According to DFT (PBEsol), GeSi₂C₂Sn [P3m1] (uniaxial strain ε = -0.8% along [11-20]) has a mean atomic volume of 15.3 Å^3/atom. According to PET-OMAD-S+D3(BJ) (machine-learned potential), Li6SbBi [R-3m] has a bulk elastic modulus of 36 GPa. At the PET-OMAD-S+D3(BJ) (machine-learned potential) level, Zr₃S₅Se [P3m1] shows a bulk elastic modulus of 48 GPa. According to LDA+U, barium manganite [P6₃mc] (remark: not the ground state) has a net magnetization of 0.60 μB per atom.